Simulation summary

compound & system & functional & remark & energy of the heaped or upright form less the flat-lying form [eV] \\
\hline
Ag_6/ML-MoS2 (ML = monolayer) & unreacted with the surface & RPA@PBEsol//r2SCAN+rVV10 & the flat form isn't level; not checked against measurements; its convergence wasn't tested & -0.24 \\
Ir4 cluster adsorbed on clean TiC(100) & unreacted with the surface & r2SCAN+rVV10 & this method missed its lab check & 1.00 \\
Mo6/Mo(110) & unreacted with the surface & DFT-PBEsol & the same calculation in r2SCAN+rVV10 missed its lab check & 2.00 \\
Ni3 adsorbed on single-layer 1T-HfS2 & unreacted with the surface & rev-vdW-DF2 & the same calculation in r2SCAN+rVV10 missed its lab check & 2.45 \\
Cu_2/α-cristobalite SiO2(101), F coverage 4.9 per nm² & unreacted with the surface & rev-vdW-DF2 & the same calculation in r2SCAN+rVV10 missed its lab check & -0.06 \\
cluster of 6 Au atoms on the clean Ti termination of TiN(111) & unreacted with the surface & DFT-PBEsol & the same calculation in r2SCAN+rVV10 missed its lab check; a larger cell may hold a lower, longer shape; the slab's magnetism may be an artefact & 1.32 \\
Ag_6 cluster on Si(100)-(2×1) with H on both dimer atoms, one apiece & unreacted with the surface & DFT-PBEsol & the same calculation in r2SCAN+rVV10 missed its lab check; rests on an intact structure that is metastable against reacting with the surface; the flat form isn't level & 0.11 \\
Ti6 cluster adsorbed on clean GaN(10-10) & unreacted with the surface & r2SCAN+rVV10 & this method missed its lab check; a larger cell may hold a lower, longer shape; rests on an intact structure that is metastable against reacting with the surface & -0.37 \\
a 4-atom Ti cluster on bare tetragonal W2N(001), of the β-Mo2N type & unreacted with the surface & DFT-PBEsol & the same calculation in r2SCAN+rVV10 missed its lab check; rests on an intact structure that is metastable against reacting with the surface; the surface is metastable, as it has a lower form & 3.19 \\
a 4-atom Rh cluster on bare ZrN(100) & unreacted with the surface & RPBE & the same calculation in r2SCAN+rVV10 missed its lab check; the program warned about an electronic state & -0.22 \\
a 2-atom Ir cluster on bare AlN(10-10) & unreacted with the surface & rev-vdW-DF2 & the same calculation in r2SCAN+rVV10 missed its lab check & 1.63 \\
a 3-atom Al cluster on Ru(0001), with a full layer of H in fcc hollows & unreacted with the surface & DFT-PBEsol & the same calculation in r2SCAN+rVV10 missed its lab check; rests on an intact structure that is metastable against reacting with the surface; the heaped form may be barely stable, or a saddle & 1.32 \\